First-principles data

compound; system; theory; remark; stable charge with the Fermi level at the VBM of 4H-SiC [e]; stable charge with the Fermi level at the CBM of 4H-SiC [e]
interstitial H near the SiO2/4H-SiC interfaces on both polar faces; 2.4 Å into the 4H-SiC from interface 2, the C face, (000-1), of 4H-SiC against SiO2, bonded to 1 C + 1 Si at charge +1, bonded to 1 C at charge -1; HISS; "one site in one model; shallow levels aren't counted"; 1; -1